DFT results

SrZnOS (space group P63mc) | r2SCAN | volume: 19.2 Å³/atom